Calculated properties

## Hf3ZrNi6 [Cm]
N12 results
DOS near E_F (about ±0.4 eV): 0.939 states/eV per atom
mixing enthalpy with respect to Cmce Zr2Ni3 and Cmce Hf2Ni3: -0.164 meV atom⁻¹

## YbNi2 [Fd-3m]
r2SCAN meta-GGA results
DOS near E_F (about ±0.4 eV): 4.808 states/eV per atom

## HfZn3Ga3 [R-3m], tin substitutional on gallium (Sn_Ga), 1/12 substitution
HSE06 hybrid DFT results
DOS near E_F (about ±0.4 eV): 0.200 states/eV per atom

## Y5Sc3 [P4mm]
r2SCAN meta-GGA results
DOS near E_F (about ±0.4 eV): 1.719 states/eV per atom

## Co2PtNi2Al5 [P4mm], neutral Pt-on-Al antisite (next to 5 Al, 4 Ni and 4 Pt), 40-atom cell
HSE06 hybrid DFT results
DOS near E_F (about ±0.4 eV): 0.291 states/eV per atom

## ScPd5Te [P4/mmm], I substituting for Te, 1 in 4
HSE12s results
DOS near E_F (about ±0.4 eV): 0.261 states/eV per atom

## Y3Cu2Al [P4/mmm]
HSE06 hybrid DFT results
DOS near E_F (about ±0.4 eV): 0.520 states/eV per atom

## TaPt14Cu [P4/mmm]
DFT (PBEsol) results
DOS near E_F (about ±0.4 eV): 1.073 states/eV per atom
Hill shear modulus: 89.90 GPa
Young's modulus (Voigt–Reuss–Hill average): 243.6 GPa
elastic stiffness constant C11: 447.6 GPa
elastic stiffness constant C12: 169.7 GPa
elastic stiffness constant C13: 225.2 GPa

## Ca2Pt3CuAl4 [P-4m2], neutral aluminum-on-platinum antisite defect (Al_Pt) (4-fold site), 30-atom host supercell
vdW-DF3-opt1 results
DOS near E_F (about ±0.4 eV): 0.478 states/eV per atom

## SrAcFeO4 [I4mm], neutral hydrogen in an interstitial position (H_i), 35-atom host supercell
r²SCAN+rVV10 results
DOS near E_F (about ±0.4 eV): 0.239 states/eV per atom
near-E_F spin polarization: -84.30 %
total spin moment per cell: 23.73 μ_B
maximum local spin moment: 3.866 μ_B

## FeB [Cmcm], Ag substituting for Fe, 1 in 12
OFR2 results
DOS near E_F (about ±0.4 eV): 0.657 states/eV per atom
near-E_F spin polarization: -42.82 %
total spin moment per cell: 11.65 μ_B
maximum local spin moment: 1.180 μ_B

## Fe3Sn2Ge [P6/mmm], indium substitutional on germanium (In_Ge), 1/6 substitution
SCAN+rVV10 results
remark: not the ground state
DOS near E_F (about ±0.4 eV): 0.529 states/eV per atom
near-E_F spin polarization: -10.53 %
maximum local spin moment: 2.541 μ_B